DFT results

When an O atom (bonded to H and C, and to Hf of the surface; donating an H bond to O) of intact adsorbed BuOH on amorphous HfO2 with 6.7 OH groups/nm² (0.84 nm⁻² coverage) is calculated with r²SCAN on r²SCAN+rVV10 geometries (remark: one small patch, and a learned potential made the glass), the Bader charge on O in the ground state is -1.27 e, the Bader charge on core-ionised O, counting the hole's positive charge is -0.77 e and the Bader electrons gained by the adsorbate upon core-hole creation (overestimates the charge transfer) is 0.19. We ran r2SCAN on the Mg–vacancy complex (Mg_{Hf}–V_{O}) in monoclinic Hf1 O4 Zr1 (#7) (0 charge state, polar o-phase, Hf and Zr ordered on alternate (001) planes, O site with O–Hf = 2.04–2.13 Å (×2) and O–Zr = 2.17 Å (×1)) and found that its mean Bader charge on 2 O atoms at 3.2 Å from the defect centre is -1.33 e, its Bader charge of one Hf atom 3.2 Å from the defect center is 2.60 e, its mean Bader charge on 2 O atoms at 3.4 Å from the defect centre is -1.36 e, its Bader charge of one O atom 3.6 Å from the defect center is -1.33 e, its Bader charge of one O atom 3.8 Å from the defect center is -1.35 e and its Bader charge of one O atom 5.0 Å from the defect center is -1.32 e. When interstitial H (H_{i}) in low quartz (SiO2) (in the q = +1 charge state) is calculated with r2SCAN, the Bader charge of one O atom 1.0 Å from the defect center is -1.56 e, the Bader charge of one O atom 1.9 Å from the defect center is -1.61 e, the mean Bader charge on 2 Si atoms at 2.3 Å from the defect centre is 3.22 e, the Bader charge of one O atom 2.5 Å from the defect center is -1.61 e, the Bader charge of one O atom 2.6 Å from the defect center is -1.61 e and the Bader charge of one O atom 2.7 Å from the defect center is -1.62 e. When interstitial Li (Li_{i}) in beta-Ga2O3 (in the q = +1 charge state) is calculated with r2SCAN, the mean Bader charge on 3 O atoms at 1.8 Å from the defect centre is -1.34 e, the Bader charge of one O atom 2.2 Å from the defect center is -1.33 e, the Bader charge of one Ga atom 2.3 Å from the defect center is 1.97 e, the Bader charge of one Ga atom 2.4 Å from the defect center is 1.88 e, the mean Bader charge on 2 Ga atoms at 2.6 Å from the defect centre is 1.89 e and the mean Bader charge on 3 O atoms at 3.0 Å from the defect centre is -1.30 e. We ran r2SCAN on a substitutional Sb impurity at the Al site (Sb_{Al}) in corundum (Al2O3) (charge -2, atom: O with 3 Al at 1.81 to 1.91 Å, 1 Sb at 2.10 Å and 1 O at 2.30 Å, 2.1 Å from the defect) and found that its ground-state Bader charge of O is -1.60 e and its change in O Bader charge relative to the perfect crystal is 0.07 e. When a surface O atom (bonded to 2 Ga, and to Zn of the adsorbate; 0.4 Å below the adsorbate-free surface's top heavy atom) beside intact adsorbed ZnEt2 on bare amorphous InGaZnO4 substrate (0.86 nm⁻² coverage) is calculated with r²SCAN on r²SCAN+rVV10 geometries (remark: one small patch, and a learned potential made the glass; at best metastable, as a reacted form is lower), the Bader charge on O in the ground state is -1.24 e and the Bader charge on core-ionised O, counting the hole's positive charge is -0.76 e. When a surface O atom (bonded to H and Zn, and to Al of the adsorbate; donating an H bond to O; 0.6 Å above the adsorbate-free surface's top heavy atom; one of 2 alike) beside reacted AlMe2Cl (split into C2H6Al (on O) and Cl (on Zn)) on hydroxyl-covered wurtzite-type ZnO(0001) bearing 5.6 bridge-bonded OH groups per square nanometer (0.92 nm⁻² coverage) is calculated with r²SCAN on r²SCAN+rVV10 geometries (remark: the slab has an unscreened polarization field; other products may be lower), the Bader charge on O in the ground state is -1.46 e, the Bader charge on core-ionised O, counting the hole's positive charge is -0.94 e and the initial-state O 1s CLS range over like atoms (max − min) is 0.13 eV. We ran r2SCAN on the F–vacancy complex (F_{O}–V_{Zr}) in monoclinic ZrO2 (#14) (net charge -3, at the O lattice position having 3 Zr atoms 2.05 to 2.16 Å away) and found that its Bader charge of one O atom 3.2 Å from the defect center is -1.31 e, its Bader charge of one Zr atom 3.2 Å from the defect center is 2.63 e, its Bader charge of one O atom 3.3 Å from the defect center is -1.37 e, its Bader charge of one O atom 3.4 Å from the defect center is -1.36 e, its Bader charge of one Zr atom 3.4 Å from the defect center is 2.62 e and its mean Bader charge on 2 O atoms at 3.5 Å from the defect centre is -1.29 e.